{"compound": "tetragonal Hf4TiCN4", "space_group": "I4/m", "system": "neutral C on the N site (CN), 30-atom host supercell, chemical potentials taken from the elemental phases", "method": "r²SCAN", "energy of formation [eV]": 1.26}
{"compound": "Ta8Nb2MoW", "space_group": "I4/mmm", "method": "GGA-PBEsol", "density of states N(E) averaged over approximately EF ± 0.4 eV [states/eV per atom]": 1.132, "E_mix (ref. Ta4NbW and Ta4NbMo, both P4/mmm) [meV/atom]": 0.844}
{"compound": "rhombohedral Zr4NbN5 (zirconium niobium nitride)", "space_group": "R-3m", "system": "neutral interstitial C (C_{i}), 30-atom supercell", "method": "r²SCAN", "density of states N(E) averaged over approximately EF ± 0.4 eV [states/eV per atom]": 0.292}
{"compound": "tetragonal intermetallic Cr4Rh4Ni5", "space_group": "I4/m", "system": "(110) surface plane, t_film = 13.0 Å", "method": "r²SCAN+rVV10", "net magnetization [μB/atom]": 0.91}